{"compound": "hydroxylated m-HfO2(-111) (2.3 terminal OH/nm², 2.3 bridging OH/nm²)", "system": "reaction O-H* + MoF6 → O-MoF5* + HF (with that O pulled off the surface), 10 Pa gas pressure, 1.31 nm² cell", "method": "transition-state theory on ωB97M-V//r²SCAN+rVV10", "remark": "r2SCAN+rVV10 missed its lab check on sticking probabilities; a lower path may exist; includes a rearrangement of the surface; the adsorbed and transition states count from slightly different forms of the surface; the adsorbed molecule has a nearly broken bond; with estimated vibrations", "Arrhenius activation energy of the reaction from the adsorbed state at 250 °C [eV]": 0.64, "decadic logarithm of the rate coefficient in s⁻¹ for reaction out of the adsorbed state at 250 °C": 7.0}